DFT results

## MgIrRhAl [F-43m]
PET-OMat-S (machine-learned potential) results
V/N: 14.2 Å^3/atom

## Ca2AlSi [Amm2]
PET-OMat-S (machine-learned potential) results
V/N: 26.0 Å^3/atom

## Cu₂HgSiTe₃S [Cm]
DFT (PBEsol) results
V/N: 25.0 Å^3/atom

## Y₄PdAg₂Ga [R-3m]
r2SCAN meta-GGA results
V/N: 22.9 Å^3/atom

## RbNa₂SbO₄ [I222]
MACE-MPA-0 (machine-learned potential) results
V/N: 17.9 Å^3/atom

## Be₃ZnTe₂S₂ [Cmm2]
r2SCAN meta-GGA results
V/N: 19.6 Å^3/atom

## ordered NiNb₂S₄Te₀.₅Se₁.₅ [P1]
r2SCAN+D3(BJ) results
V/N: 20.1 Å^3/atom

## RuCoNi₃Ag₃ [P1]
r2SCAN meta-GGA results
remark: doubtful
V/N: 13.6 Å^3/atom

## Li2MgCdAs2 [P-4m2]
HSE06 hybrid DFT results
V/N: 20.0 Å^3/atom

## RhSbS [P2₁3]
HSE06 hybrid DFT results
V/N: 18.2 Å^3/atom

## lead ferrotantalate (Pb₂FeTaO₆) [I4/m]
DFT (PBEsol) results
remark: not the ground state
V/N: 12.6 Å^3/atom

## zirconium(IV) telluride (ZrTe₂) [C2/m]
PET-OMAD-S (machine-learned potential) results
V/N: 25.6 Å^3/atom

## Co₂MgSi [Immm]
DFT-LDA results
V/N: 10.9 Å^3/atom

## ZrTa₂MoSiGe [C2]
DFT (PBEsol) results
V/N: 16.5 Å^3/atom

## Y₅RuIr₄ [P4/mmm]
MACE-MPA-0 (machine-learned potential) results
V/N: 20.2 Å^3/atom

## CdBe3Te4 [I-42m]
vdW-DF2 results
V/N: 27.4 Å^3/atom

## ordered Ba₀.₈₇₅Ca₀.₁₂₅Pb₂ [Pm]
r2SCAN meta-GGA results
V/N: 37.7 Å^3/atom

## BaTa2Se2S4 [Cm]
PET-MAD-S 1.6 (machine-learned potential) results
V/N: 27.9 Å^3/atom

## BaMgPt₂Ga₂ [C2/m]
DFT (PBEsol) results
V/N: 21.1 Å^3/atom

## ordered VSnS₁.₅Se₂.₅ [Cm]
r2SCAN+D3(BJ) results
remark: doubtful
V/N: 22.3 Å^3/atom

## Zr₄CoNi₃Bi₄ [P-43m]
r2SCAN meta-GGA results
V/N: 20.1 Å^3/atom

## ordered NiSi₀.₅Ge₀.₅ [P2₁]
PET-OMat-S (machine-learned potential) results
V/N: 12.3 Å^3/atom

## YHo₂Cs₃Se₆ [C2/m]
PET-OMat-S+D3(BJ) (machine-learned potential) results
remark: not the ground state
V/N: 31.5 Å^3/atom

## Ti4SnC2Se [P-6m2]
r2SCAN+rVV10 results
V/N: 14.1 Å^3/atom